ωB97M-V//ωB97X-D3(BJ) run on gaseous RhCp(C2Me2)(CO), name: (2-butyne)(carbonyl)(cyclopentadienyl)rhodium finished: Rh 4d character of the added electron's orbital after structural rearrangement of the anion = 59 %, C 2p character of the added electron's orbital after structural rearrangement of the anion = 33 %, ⟨r²⟩^(1/2) of the extra electron's orbital in the rearranged anion = 1.8 Å